Calculated properties

We ran DFT-HSE06 on Hf1 O5 Sr1 V1 (C2/c) and found that its theoretical bandgap is 2.42 eV.